cobalt-doped HfO2, monoclinic P21/c polymorph, 3.12% cation-site substitution, 1.56% of O sites vacant as compensation (relaxed lattice parameters and positions (zero stress), one Hf31CoO63 SQS, no configurational averaging) was studied in r2SCAN+rVV10, where its mean Z* of Co equals 2.23 e, its mean Z* of Hf equals 5.12 e and its mean Z* of O equals -2.55 e.
A top Al atom (originally bonded to 4 F and 2 O) carrying 1 NH3 on a-AlOF (1.39 nm² cell of a rebuilt version of the surface) was studied in r2SCAN+rVV10 (remark: a state may be metastable; one site of one small amorphous model), where its Bader charge q of the aluminum atom equals 2.61 e, its sum of the Bader charges of the ligands equals 0.04 e, its Al atom outward displacement equals -0.01 angstrom, its shortest Al–surface bond length equals 1.79 angstrom and its residual coordination number of the Al atom to the surface equals 5.
The reaction O-AlMeCl* + H2O → O-AlCl(OH)* + CH4 (co-reactant's ligand exchange; following O-H* + AlMe2Cl → O-AlMeCl* + CH4; the grafted Al is bonded to one O and two OH of the surface) on hydroxylated α-Al2O3(0001), with 15.3 bridging OH per nm² (1.37 nm² cell) was studied in RPBE//r2SCAN+rVV10 (remark: r2SCAN+rVV10 missed its lab check on barriers), where its barrier height referenced to the adsorbed state equals 0.76 eV, its transition-state energy relative to the separated reactants equals 0.52 eV and its energy barrier of the reverse surface reaction, from adsorbed products equals 2.23 eV.
Within DD-r2SCAN, Ti on Hf's site next to a vacancy of O in HfO2 (space group Pca21) (in its lowest form at each charge) (remark: the supercell may bias an open shell's anisotropy; not checked against measurements) is found to have a formation energy shift per percent of tensile biaxial (001) strain, q = +1, at EF = EV of -5 meV/% and a linear coefficient of E_f(ε) for uniaxial stress in the [100] direction, ε > 0 in tension, charge state +1, εF at the VBM of -6 meV/%.
Ca/Zr co-substituted wurtzite AlN with cation-site fractions of 16.7% Ca and 16.7% Zr ((0001)-oriented film at +1% biaxial strain, single Al32Ca8Zr8N48 special quasirandom structure) was studied in DFT-LDA (remark: not checked against measurements), where its a-axis lattice parameter equals 3.318 angstrom and its cell length c equals 5.023 angstrom.
An N atom (in C2H6N; bonded to 2 C, and to Al of the surface) of the adsorbed product of the step SiMe3(NMe2) → SiMe3* + NMe2* on bare Al(111) (coverage 0.91 per nm²) was studied in PBEsol ΔSCF on r2SCAN+rVV10 geometries (remark: not checked against measurements; the product may have lower forms), where its shift in nitrogen 1s binding energy, after adding the work function of the surface without adsorbate, from that of N bonded to 2 C and one Si in N,N-dimethyltrimethylsilylamine vapour equals -2.15 eV.
Within r2SCAN meta-GGA, SiO2 (space group P3121) (α-quartz structure, in tension along [0001], other stresses relaxed) (remark: past the first instability in r2SCAN) is found to have a σ_true at 47.5% tensile strain of 82.6 GPa.
Within PBE0-D3(BJ)/SMD//B3LYP-D4 with 12 explicit outer waters, the aqueous equilibrium [Mn(NH3)(H2O)5]²⁺ + NH3 ⇌ [Mn(NH3)2(H2O)4]²⁺ + H2O (remark: the same calculation in ωB97M-V/SMD missed its lab check; the method's mean absolute error on like measurements is 2.2 log units) is found to have a binding constant expressed as log10 K at 25 °C of 2.2.